An O atom (of a hydroxyl; neighbours Zn at 1.98 Å (which has 4 O), Zn at 1.99 Å (5 O), In at 2.13 Å (5 O); H at 1.030 Å; 1.03 Å from the defect) at interstitial H (charge +1; as a hydroxyl; nearest metals Zn at 2.4 Å, Zn at 2.5 Å, Zn at 2.6 Å, Ga at 2.6 Å and In at 2.6 Å) in amorphous InGaZnO₄ quenched at 270 K/ps was studied in r2SCAN with half a core hole (remark: such values missed their lab check; a learned potential made the glass), where its shift in the O K-edge absorption threshold with respect to the same atom without the defect equals 2.09 eV and its O K-edge XANES centroid shift (same atom, with defect minus without) equals 2.02 eV.